Computed values

Formula  Symmetry  Functional  Result  observed
NaAlSe<sub>2</sub> (sodium aluminum selenide)  I4/mcm, tetragonal  r2SCAN meta-GGA  D<sub>calc</sub> 3.73 g/cc; E<sub>hull</sub> (compound itself excluded from the hull) 24 meV atom⁻¹; E<sub>coh</sub> per atom 3.64 eV atom⁻¹  -
GaAs  I4/mmm  r2SCAN meta-GGA  D<sub>calc</sub> 6.00 g/cc; E<sub>hull</sub> (compound itself excluded from the hull) 467 meV atom⁻¹; E<sub>coh</sub> per atom 2.84 eV atom⁻¹; DOS(E<sub>F</sub>) 0.38 per eV per atom  GaAs (F-43m): cohesive energy 156 kcal/mol (four-coordinate structure); GaAs (cubic, F-43m): density 5.318 g/cm³ (300 K)